Calculated properties

methylated amorphous SiO2 (a model of SiOCH), with 2.8 Si-CH3 and 1.4 OH per nm², tricarbonyl(1,3-cyclohexadiene)ruthenium adsorbed on a full inhibitor layer of bis(dimethylamino)dimethylsilane (bound by SiMe2(NMe2)2 + H* → SiC4H12N* + C2H7N; 0.7 per nm²), 1.45 nm² cell by transition-state theory on optB88-vdW//r2SCAN+rVV10 (remark: not checked against measurements; one patch of a glass that a learned potential made; the slab may have a lower form; with estimated vibrations) => log10 of the rate constant of molecular desorption in s⁻¹ (150 °C) 9.5, log10 of the rate constant of molecular desorption in s⁻¹ (250 °C) 11.1, log10 of the rate constant of molecular desorption in s⁻¹ (350 °C) 12.2
w-InN with a 180° domain wall on (21-30), kinked IDB*, kink spacing 2½ cells, migrating by kink motion, -2% biaxial strain perpendicular to the polar axis by r2SCAN+rVV10 (remark: this method missed its lab check; one structure has almost no gap) => expansion across the wall 8 pm
oxygen vacancy near the a-HfO2/a-InGaZnO4 interface, interface 1, depth 5.7 Å into a-HfO2, 3 hafnium neighbors by HSE06 hybrid DFT (remark: one site in one model; shallow levels aren't counted; a lower structure may be missing) => stable charge across the gap of amorphous InGaZnO4 2 e
MoSi2 [I4/mmm], free-standing 1.13 nm thick (110) film, 5 atomic layers thick, top surface covered by an ordered nitrogen overlayer at 5.6 atoms nm⁻², T = 300 K, current ∥ [1-1-1] by r2SCAN meta-GGA (remark: not checked against measurements) => ballistic conductance per width (Fermi level shifted by -0.2 eV) 2.81 G₀/nm, ballistic conductance per width (Fermi level shifted by -0.1 eV) 3.28 G₀/nm, ballistic conductance per width (Fermi level shifted by +0.1 eV) 4.17 G₀/nm, ballistic conductance per width (Fermi level shifted by +0.2 eV) 4.03 G₀/nm
Co grown pseudomorphically on Al(110) by RPBE (remark: the same calculation in r2SCAN+rVV10 missed its lab check on wetting; two layers have merged into one denser, buckled layer; includes a change of the substrate itself; a form with a torn or sheared substrate is lower) => energy per atom to add monolayer 3 from the unstrained bulk metal -0.32 eV, energy to add 3 monolayers together from the unstrained bulk metal, per cell with one atom in each 0.41 eV
SiC [F-43m], Ga on Si's site at the intrinsic stacking fault on (111), q = -1, with respect to the same defect in the bulk on the polar fault's low-energy side by r2SCAN (VASP) (remark: not checked against measurements; uncertain by about 0.01 eV from the potential step across the fault) => site energy (0.3 Å from the fault's middle towards the cation face, in hexagonal stacking) 0.078 eV, site energy (2.2 Å from the fault's middle towards the anion face, in hexagonal stacking) -0.028 eV, site energy (2.8 Å from the fault's middle towards the cation face, in cubic stacking) 0.224 eV, site energy (4.7 Å from the fault's middle towards the anion face, in cubic stacking) -0.010 eV, site energy (12.3 Å from the fault's middle towards the anion face, in cubic stacking) -0.001 eV
a-InGaZnO4 cooled at a rate of 270 × 10¹² K/s, O atom (bonded to 2 In and 1 Ga; 2.53 Å from the defect) at interstitial H (charge -1; as H on metal; nearest metals Zn at 1.6 Å, In at 1.8 Å, Zn at 3.0 Å, Ga at 3.2 Å and In at 3.3 Å) by r2SCAN meta-GGA (remark: such values missed their lab check; a learned potential made the glass; usually not the lowest form at this charge; includes a lasting rearrangement of the glass) => quadrupole coupling C_Q of ¹⁷O 6.02 MHz, field-gradient asymmetry η 0.36
third transition state in the aqueous cleavage of the B-N bond of B(NH2)(OH)-NHB(NH2)2 (a cluster model of boron nitride) by acid hydrolysis with H3O⁺, 3 further explicit waters, etchant at 1 mol/L, associative path; at this point: 3 H transfers by ωB97M-V/SMD//B3LYP-D4 => B-N Wiberg bond order (bond to the leaving group) 0.81, intrinsic atomic orbital charge on the central B 0.84 e, intrinsic atomic orbital charge on the leaving N -0.87 e